Calculated properties

Calculations on InAlO₃ (space group R32) (under uniaxial strain of +1.5% in the [1-100] direction) with PBEsol yield an average transverse strain of -0.476 %.

With PBEsol, we obtain for Ir₂TlPb₂ (space group P-3m1) (under uniaxial strain of +2.4% in the [0001] direction) an average transverse strain of -1.058 %.

Calculations on ZrSiO₄ (zirconium silicate) (space group I4₁/amd) (under uniaxial strain of +1.5% in the [001] direction) with PBEsol yield an average transverse strain of -0.471 %.

Calculations on Al₃P₂As (space group P3m1) (under uniaxial strain of -1.2% in the [0001] direction) with PBE yield an average transverse strain of 0.248 %.